At the vdW-DF-cx level, the (010) facet of IrCo5Al6 in Cmmm (6.1 Å thick) (remark: doubtful: it includes the strain energy of another functional's geometry) shows a surface energy σ of 2.7 J/m^2. According to HSE06, VIn2AlO6 in R3 has a computed energy gap between occupied and unoccupied states of 2.363 eV and a maximum spin magnetic moment on a single atom of 1.654 μB. According to PBEsol, the (111) facet of Mg3Ga in Pm-3m (10.0 Å thick) has a surface energy σ of 0.6 J/m^2. According to r2SCAN+rVV10, a neutral sulfur monovacancy (V_S) (site 3 of 3) in NbW3S3Se5 in Pm (24-atom cell, μ_i = μ_i(pure element)) has a defect formation energy of 3.9 eV. At the HSE06 level, YSc4AlN6 in Pmm2 shows a computed largest eigenvalue gap in the neighborhood of the Fermi level of 1.179 eV and a computed energy gap between occupied and unoccupied states of 1.179 eV. According to BEEF-vdW, NiAu3As8 in R-3 has an electronic DOS in a window of about ±0.4 eV centered on the Fermi energy of 0.423 states/eV per atom. According to PBEsol, nickel substituting for palladium (Ni_Pd) in SrPdPt2O6 in Cmmm (substituted fraction x = 1/4) has a substitution energy of -0.2 eV. At the HSEsol level, the (001) surface of Ta2NbW3Mo6 in Immm (13.4 Å film) (remark: doubtful: it includes the strain energy of another functional's geometry) shows a surface energy σ of 3.5 J/m^2. At the PET-OMat-S (machine-learned potential) level, Cu4Cd2TiSnSe4Te4 in Amm2 shows a ΔE_f of -0.4 eV/atom. According to PBEsol, RbO2Cl in Cmcm has an atomic volume of 20 Å³ per atom. According to PBEsol, cadmium substituting for gold (Cd_Au) in CuAuO2 in I4_122 (substituted fraction x = 1/8) has an electronic DOS in a window of about ±0.4 eV centered on the Fermi energy of 0.455 states/eV per atom. At the optB88-vdW level, ZrPt2Se4Te2 in Cm shows an electronic DOS in a window of about ±0.2 eV centered on the Fermi energy of 0.178 states/eV per atom. According to HSE12, the (110) surface of LuNbO4 in C2/m (11.3 Å film) has a computed energy gap of 5.9 eV. According to r2SCAN+D3(BJ)-ATM, Te substituting for As (site 1 of 2) in Ga2Al2PAs3 in Fmm2 (1 in 12) has a substitution energy of 1.3 eV. According to GAM, the (010) surface of K3Na2I5 in Immm (13.7 Å film) has a computed minimum direct band gap of 3.637 eV. At the r²SCAN level, Y substituting for Au in A15 Ta3Au in Pm-3n (1 in 8) shows an electronic DOS in a window of about ±0.4 eV centered on the Fermi energy of 1.011 states/eV per atom. At the r²SCAN level, the (010) facet of Mg2Au3Cu in Cmmm (13.4 Å thick) shows a WF of 4.3 eV. According to PBEsol, the (11-20) facet of InMnGaF6 in P312 (8.1 Å thick) has a surface energy σ of 0.4 J/m^2. At the r²SCAN level, a neutral cobalt monovacancy (V_Co) (next to 12 Co) in CrCo7 in Fm-3m (supercell size: 32 atoms) shows an electronic DOS in a window of about ±0.4 eV centered on the Fermi energy of 0.962 states/eV per atom, a spin polarization around the Fermi energy of -10.59 %, a total magnetic moment per cell of 54.23 μB and a maximum spin magnetic moment on a single atom of 2.250 μB. According to rVV10, Pb substituting for Sb (site 4 of 4) in Sb4Te3 in C2/m (1 in 24) has a substitution energy of -0.4 eV. At the r²SCAN level, the (110) facet of GdPd2In in Fm-3m (7.1 Å thick) shows a WF of 3.5 eV. At the PBEsol level, a neutral tantalum antisite on the hafnium site (Ta_Hf) (site 6 of 7) in Hf7TaC6N2 in Cm (48-atom cell, μ_i = μ_i(pure element)) shows a defect formation energy of 0.6 eV. According to PBEsol, platinum substituting for palladium (Pt_Pd) (12-fold site) in SrPd6Si4 in P-6m2 (substituted fraction x = 1/18) has an electronic DOS in a window of about ±0.4 eV centered on the Fermi energy of 0.369 states/eV per atom. At the PBEsol+DMFT level, Sr substituting for Ba in Ba2CoSi2O7 in P-421m (25% Sr) shows a max. long-lived d moment (PM state) of 2.882 μB and a largest instantaneous d-shell magnetic moment of 2.903 μB.